ZrTaNbVC4 (R3m) (+3% biaxial strain in the (0001) plane) was studied in DFT-PBEsol, where its density of states at the Fermi level equals 0.461 states/eV per atom, its strain energy equals 33.42 meV per atom and its mean biaxial stress (tension positive) equals 15.67 GPa.